First-principles data

Within DFT (PBEsol), Ni2Cu3 (I4/mmm) (+1% uniaxial strain along [110]) is found to have a strain averaged over the two transverse directions of -0.395 %. Within DFT (PBEsol), EuMnCoAs2 (I-4m2, No. 119) (-2.4% uniaxial strain along [110]) is found to have a strain averaged over the two transverse directions of 1.097 %. KNO3 (R3m, No. 160) (+1% uniaxial strain along [1-100]) was studied in DFT (PBE), where its strain averaged over the two transverse directions equals -0.377 %. LaInO3 (R-3c, No. 167) (-2% uniaxial strain along [0001]) was studied in DFT (PBEsol), where its strain averaged over the two transverse directions equals 0.455 %. Ba2ZrSnO6 (P4/mmm, No. 123) (-2% uniaxial strain along [110]) was studied in DFT (PBEsol), where its strain averaged over the two transverse directions equals 0.476 %. NbMoN2 (P6_3/mmc, No. 194) (+0.8% uniaxial strain along [0001]) was studied in DFT (PBE), where its strain averaged over the two transverse directions equals -0.179 %. Cs3BiSbBr9 (P3m1) (+1.2% uniaxial strain along [1-100]) was studied in DFT (PBE), where its strain averaged over the two transverse directions equals -0.307 %. Within DFT (PBEsol), MgCd4Se5 (I-4m2) (+2% uniaxial strain along [110]) is found to have a strain averaged over the two transverse directions of -0.838 %. Within DFT-LDA, Li2Zn2AlSb (R3m, No. 160) (+1% uniaxial strain along [0001]) is found to have a strain averaged over the two transverse directions of -0.249 %. Within DFT (PBEsol), In3AlO6 (R3) (+1.5% uniaxial strain along [1-100]) is found to have a strain averaged over the two transverse directions of -0.501 %. Li2PbSn (P4/mmm, No. 123) (+3% uniaxial strain along [110]) was studied in DFT (PBE), where its strain averaged over the two transverse directions equals -0.647 %. TiNiSi2 (P4/mmm, No. 123) (+0.8% uniaxial strain along [001]) was studied in DFT (PBEsol), where its strain averaged over the two transverse directions equals -0.242 %. Within DFT (PBE), ordered HgS0.5Se0.5 (P3m1, No. 156) (+1.5% uniaxial strain along [0001]) is found to have a strain averaged over the two transverse directions of -0.441 %. VSiC2 (P63mc) (-1.5% uniaxial strain along [1-100]) was studied in r2SCAN meta-GGA, where its strain averaged over the two transverse directions equals 0.345 %. V3MoO6 (R3, No. 146) (-1.2% uniaxial strain along [0001]) was studied in DFT (PBE) (remark: doubtful), where its strain averaged over the two transverse directions equals 0.571 %. t-Se (+0.8% uniaxial strain along [11-20]) was studied in PBE+D3(BJ), where its strain averaged over the two transverse directions equals -0.187 %.